DFT results

rev-vdW-DF2 gives the reaction Si2* → 2 Si* on Si-terminated CoSi2(111) a Si···Si distance in the TS, breaking bond of 2.98 angstrom, a transition-state imaginary-mode wavenumber with immobile slab atoms, sign dropped of 84 cm⁻¹, a net atomic Bader charges summed over the adsorbate in the transition state of 0.43 e and a change in forward activation energy on including zero-point energy of -0.02 eV.
rev-vdW-DF2 gives SiH$_3$SiH$_2$* dissociation into SiH$_3$* and SiH$_2$* on Ru(0001) a Si···Si distance in the TS, breaking bond of 3.52 angstrom, a transition-state imaginary-mode wavenumber with immobile slab atoms, sign dropped of 124 cm⁻¹, a net atomic Bader charges summed over the adsorbate in the transition state of 0.52 e and a change in forward activation energy on including zero-point energy of -0.01 eV.